Computed values

Compound & System & Functional & Remark & Result \\
\hline
bare amorphous Al2O3 & surface Al atom (bonded to 4 O, and to Cl of the adsorbate; 1.0 Å below the adsorbate-free surface's top heavy atom) beside reacted ZrCl4 (split into Cl3Zr (on Al and O) and Cl (on Al)), coverage 0.90 per nm² & PBEsol ΔSCF on r2SCAN+rVV10 geometries & its lab check passed, but had no case like this; one small patch, and a learned potential made the glass; other products may be lower & ΔE$_B$(Al 2p3/2) relative to the substrate line 0.32 eV \\
clean (10$\bar{1}$0) surface of AlN & surface Al atom (bonded to H and 3 N; 0.1 Å above the adsorbate-free surface's top heavy atom) beside reacted SiH3(NiPr2) (split into C6H16NSi (on Al and N) and H (on Al)), adsorbate coverage of 1.08 per nm² & PBEsol ΔSCF on r2SCAN+rVV10 geometries & its lab check passed, but had no case like this; other products may be lower & ΔE$_B$(Al 2p3/2) relative to the substrate line 0.52 eV \\
hydroxylated ($\bar{1}$11) surface of monoclinic HfO$_2$ (2.3 terminal OH/nm², 2.3 bridging OH/nm², 2.3 H$_2$O/nm²) & Al atom (in C2H6Al; bonded to 2 C, and to 2 O of the surface) of the adsorbed product of the step O-H* + AlMe3 → O-AlMe2* + CH4, adsorbate coverage of 0.76 per nm² & PBEsol ΔSCF on r2SCAN+rVV10 geometries & not checked against measurements; the product may have lower forms & aluminum 2p3/2 core-electron binding energy shift (ΔCEBE) from Al bonded to 3 C in an isolated Al(CH₃)₃ molecule -1.61 eV \\
clean W(110) surface & Al atom (in C2H6Al; bonded to 2 C, and to 4 W of the surface) of the adsorbed product of the step AlHMe2 → AlMe2* + H*, adsorbate coverage of 0.88 per nm² & PBEsol ΔSCF on r2SCAN+rVV10 geometries & not checked against measurements; the product may have lower forms & core-level Al 2p3/2 binding-energy shift (relative to Al bonded to H and 2 C in gaseous AlHMe2, after adding the adsorbate-free surface's work function) -2.56 eV \\
β-Si3N4(0001) with 6.0 F and 6.0 NH per nm² & Al atom (bonded to O and 2 C, and to F of the surface) of intact adsorbed AlMe2(OiPr), coverage 0.67 per nm² & HSE06 ΔSCF on r2SCAN+rVV10 geometries & not checked against measurements; at best metastable, as a reacted form is lower & ΔBE(Al 2p3/2) vs. Al bonded to O and 2 C in AlMe2(OiPr) gas -0.99 eV \\
amorphous InGaZnO4 with 6.9 OH per nm² & Al atom (in C2H5Al; bonded to C, and to 3 O of the surface) of the adsorbed product of the step O-H* + O-AlEt2* → (O)2AlEt* + C2H6 (earlier: AlEt3 monomer binds at O-H and loses Et as C2H6), coverage 0.86 per nm² & r2SCAN ΔSCF on r2SCAN+rVV10 geometries & not checked against measurements; one small patch, and a learned potential made the glass; the surface is metastable, as it has a lower form; the product may have lower forms & ΔE$_B$(Al 2p3/2) vs. gas-phase Al(C2H5)3 (Al bonded to 3 C) -0.90 eV; initial-state part of the Al 2p3/2 shift (relative to Al bonded to 3 C in gaseous AlEt3) 0.05 eV; final-state (screening) part of the Al 2p3/2 shift (relative to Al bonded to 3 C in gaseous AlEt3) -0.95 eV \\
clean Ir(111) surface & Al atom (in C4H10AlO; bonded to O and C, and to 2 Ir of the surface) of the adsorbed product of the step AlMe2(OiPr) → AlMe(OiPr)* + Me*, adsorbate coverage of 0.98 per nm² & r2SCAN ΔSCF on r2SCAN+rVV10 geometries & not checked against measurements; the product may have lower forms & core-level Al 2p3/2 binding-energy shift (relative to Al bonded to O and 2 C in gaseous AlMe2(OiPr), after adding the adsorbate-free surface's work function) -1.44 eV; initial-state part of the Al 2p3/2 shift (relative to Al bonded to O and 2 C in gaseous AlMe2(OiPr), after adding the adsorbate-free surface's work function) 1.56 eV; final-state (screening) part of the Al 2p3/2 shift (relative to Al bonded to O and 2 C in gaseous AlMe2(OiPr), after adding the adsorbate-free surface's work function) -3.00 eV \\
hydroxylated monoclinic ZrO2(-111), with 4.5 bridging OH per nm² & Al atom (bonded to O and 2 C, and to O of the surface) of intact adsorbed AlMe2(OiPr), coverage 0.75 per nm² & PBEsol ΔSCF on r2SCAN+rVV10 geometries & not checked against measurements; a bond of the surface opens & ΔBE(Al 2p3/2) vs. Al bonded to O and 2 C in AlMe2(OiPr) gas -1.65 eV \\
hydroxylated (0001) slab of hexagonal La$_2$O$_3$ (OH coverage: 10.0 nm⁻²) & Al atom (in AlClHO; bonded to O and Cl, and to 2 O of the surface) of the adsorbed product of the step O-AlMeCl* + H2O → O-AlCl(OH)* + CH4 (earlier: AlMe2Cl monomer binds at O-H and loses Me as CH4), adsorbate coverage of 0.83 per nm² & HSE06 ΔSCF on r2SCAN+rVV10 geometries & not checked against measurements; one of several forms of this termination; the surface is metastable, as it has a lower form; the product may have lower forms; a little less sure, as it converged slowly & Al 2p3/2 core-electron binding energy shift (ΔCEBE) relative to Al attached to 2 C and Cl in an isolated (CH3)2AlCl molecule -3.01 eV \\
clean Al(111) surface & Al atom (in CH3Al; bonded to C, and to 3 Al of the surface) of the adsorbed product of the step AlMe2* → AlMe* + Me* (earlier: AlMe3 monomer dissociates at its bond to Me), adsorbate coverage of 0.91 per nm² & r2SCAN ΔSCF on r2SCAN+rVV10 geometries & not checked against measurements; the product may have lower forms & core-level Al 2p3/2 binding-energy shift (relative to Al bonded to 3 C in gaseous AlMe3, after adding the adsorbate-free surface's work function) -2.84 eV; initial-state part of the Al 2p3/2 shift (relative to Al bonded to 3 C in gaseous AlMe3, after adding the adsorbate-free surface's work function) 1.01 eV; final-state (screening) part of the Al 2p3/2 shift (relative to Al bonded to 3 C in gaseous AlMe3, after adding the adsorbate-free surface's work function) -3.85 eV \\